At the DFT-r2SCAN level, monoclinic RbTlBeF4 (No. 11) shows a principal EFG component Vzz at the Rb site of -3.23 ×10²¹ V/m², a Rb-site field-gradient asymmetry parameter of 0.16, an absolute value of the nuclear quadrupole coupling constant of rubidium of 10.4 MHz, a max. NQR freq. (Rb) of 5.24 MHz, a principal EFG component Vzz at the Tl site of 1.29 ×10²¹ V/m² and a Tl-site field-gradient asymmetry parameter of 0.94.